cubic scandium sesquioxide, migration of the helium interstitial, path: the lowest for long-range travel, charge 0 by DFT (r2SCAN) (remark: not checked against measurements) -> lowest eigenvalue of the saddle-point elastic dipole tensor relative to the orientation-averaged ground state (positive for lattice expansion) -0.5 eV, intermediate principal value of the saddle-point elastic dipole tensor relative to the orientation-averaged ground state (positive = expansive) 2.0 eV, maximum eigenvalue of the elastic dipole difference P_saddle − ⟨P_gs⟩, with ⟨ ⟩ the average over orientations (positive = expansive) 6.2 eV
rhombohedral lanthanum aluminium oxide (#167), vacancy-mediated chlorine diffusion on the oxygen sublattice, path: the lowest for long-range travel, charge +3 by DFT (PBEsol) (remark: rough, as the host's stress is far from linear; the pair may not be bound; a rival form or path lies close; an unconfirmed saddle; not checked against measurements) -> lowest eigenvalue of the saddle-point elastic dipole tensor relative to the orientation-averaged ground state (positive for lattice expansion) -8.8 eV, intermediate principal value of the saddle-point elastic dipole tensor relative to the orientation-averaged ground state (positive = expansive) 5.9 eV, maximum eigenvalue of the elastic dipole difference P_saddle − ⟨P_gs⟩, with ⟨ ⟩ the average over orientations (positive = expansive) 11.1 eV